First-principles data

Calculations on InGaAlAs<sub>3</sub> (P3m1) (-3% uniaxial strain along [0001]) with GFN1-xTB (tight binding) yield a strain energy of 5.004 meV/atom and a uniaxial stress (+ tensile, − compressive) of -2.290 GPa.